Simulation summary

gas-phase dissociative ionization e⁻ + ZrMe2 → ZrMe⁺ + CH3 + 2 e⁻ by r2SCAN-D4//ωB97X-D3(BJ) (remark: not checked against measurements; a ground state's spin is unsure) => thermochemical threshold E_th(0 K) 9.09 eV